Computed values

Task: estimate the PET-MAD-S 1.6 (machine-learned potential) result for BaTeH6 [C2].
Answer: softest optical mode frequency at q = 0 (negative if unstable) 65.99 1/cm

Q: What does PET-OMat-S (machine-learned potential) give for Pd9NiSn2 [P4/mmm]?
A: The softest optical mode frequency at q = 0 (negative if unstable) is 63.52 1/cm.

Task: estimate the SevenNet-0 (machine-learned potential) result for Ni5Co2Sn [I4/mmm].
Answer: softest optical mode frequency at q = 0 (negative if unstable) 101.9 1/cm

Q: What does MACE-MPA-0+D3(BJ) (machine-learned potential) give for C6H17SbN2O5 [P-1]?
A: The softest optical mode frequency at q = 0 (negative if unstable) is 38.67 1/cm.